Compound	Symmetry	System	Functional	Remark	Top optical phonon [cm⁻¹]
orthorhombic Ni6BiSb	Cmmm	-	PBEsol	without LO-TO splitting	252
monoclinic K2CaHfS4	P2/m	-	optB86b-vdW	without LO-TO splitting	311
cubic TiNb3C4	Pm-3m	at the lattice parameters of Nb3CrC4	r²SCAN	without LO-TO splitting	615
monoclinic AgInSTe	Cc	-	MACE-MPA-0 (machine-learned potential)	without LO-TO splitting	276
orthorhombic Ta2Mo	Cmcm	-	MACE-MPA-0 (machine-learned potential)	without LO-TO splitting	201
tetragonal PbZn4SSe4	I-4m2	-	WC	without LO-TO splitting	300
tetragonal Bi2OS2	P4/nmm	shear strain of +4.5% between the [001] and [100] directions	rVV10	without LO-TO splitting	446
tetragonal AgCu2PSe4	I-42m	-	PET-MAD-S 1.6+D3(BJ) (machine-learned potential)	without LO-TO splitting	364
tetragonal Au2AgZn	P4/mmm	at a pressure of 12 GPa	PBEsol	without LO-TO splitting	211
L12 Pt3Ag	-	+2% [110] uniaxial strain, lateral dimensions fixed	EAM (force field)	without LO-TO splitting	184
tetragonal SnSi6C7	I-4m2	-	r²SCAN	without LO-TO splitting	926
tetragonal SrAg2S2	I41/amd	uniaxial strain ε = -1% along [110]	HSE06	without LO-TO splitting	339